Compound, Symmetry, Functional, Remark, me* [mₑ]
KO2Cl, C2/c, GAM, -, 2.14
Y₂TeSeF₂, C2/m, DFT (r2SCAN), doubtful, 0.51
MgTlO₆I, P312, DFT (r2SCAN), -, 0.23
CaCd₂Al₂Se₆, P1, MS1, -, 0.26
TlInCl₃, R3, DFT (LDA), -, 0.47
Mg3HgO4, Pmmm, TASK, -, 0.32
ZnHgS₂, Pmn2₁, DFT (r2SCAN), -, 0.13
Ag2ScGaSSe3, P1, DFT (r2SCAN), -, 0.86
Ca₂AlNO₂, Cmc2₁, DFT-PBEsol, -, 0.36
HfZr2S3Se3, P3m1, EV93, -, 0.64
Pb₂ZnO₂I₂, C2/m, DFT (LDA), -, 0.38
Mg₂HgZnTe₂Se₂, Pmm2, r2SCAN+D3(BJ), -, 0.14